First-principles data

Si:HfO$_2$ in the monoclinic P21/c structure at 6.25% cation substitution, the dopants filling consecutive adjacent cation planes normal to the polar phase's c axis, no applied stress or strain, modeled with a Hf$_{30}$Si$_2$O$_{64}$ cell | DFT (PBEsol) | mean static dielectric constant at fixed strain: 18.8 | minimum principal value of the static relative permittivity tensor at fixed strain: 15.8 | intermediate principal low-frequency dielectric constant at constant strain, ionic plus electronic: 18.8 | largest principal static dielectric constant at fixed strain: 21.8
anatase TiO$_2$:In,Li (2 In replacing Ti, 2 interstitial Li, 8-formula-unit cell), most stable of the configurations tested, unstressed P1 structure, axes as in ideal anatase with a ≤ b, single-domain constant-strain values at 0 K | r²SCAN+rVV10 with PBEsol's Born charges and ε∞ (remark: this method missed its lab check) | mean static relative permittivity: 27.1 | zero-frequency relative permittivity along a: 36.8 | zero-frequency dielectric constant for E ∥ b: 24.2 | total (ionic + electronic) dielectric constant in the c direction: 20.4
monoclinic (P21/c) HfO2 with Gd on 6.25% of the cation sites and compensating vacancies on 1.56% of the O sites, clamped to the polar phase's (111) plane at +3% biaxial strain, in its own lowest orientation, one quasi-random Hf30Gd2O63 cell | DFT-LDA (remark: not checked against measurements) | mean static dielectric constant at fixed strain: 18.4 | out-of-plane static permittivity at fixed strain, long axis about 55° and twofold axis about 55° from the film normal, with the normal inside the obtuse monoclinic angle: 18.4 | mean electronic dielectric constant: 5.04 | minimum principal value of the static relative permittivity tensor at fixed strain: 15.2 | intermediate principal low-frequency dielectric constant at constant strain, ionic plus electronic: 19.4 | largest principal static dielectric constant at fixed strain: 20.4
HfO$_2$ in the tetragonal P42/nmc structure with Mg replacing 3.12% of the cations, charge-balanced by vacancies on 1.56% of the O sites, in-plane lattice fixed to the polar phase's (111) plane at -1% biaxial strain, most stable orientation of this phase, one Hf$_{31}$MgO$_{63}$ special quasirandom structure | DFT (PBEsol) (remark: the same calculation in r2SCAN+rVV10 missed its lab check; the tetragonal cell is distorted, and is tetragonal only on average) | mean static dielectric constant at fixed strain: 34.8 | static ε$_{zz}$ at fixed strain, z along the film normal and the fourfold axis at about 55° to z: 30.8 | minimum principal value of the static relative permittivity tensor at fixed strain: 21.1 | intermediate principal low-frequency dielectric constant at constant strain, ionic plus electronic: 35.6 | largest principal static dielectric constant at fixed strain: 47.7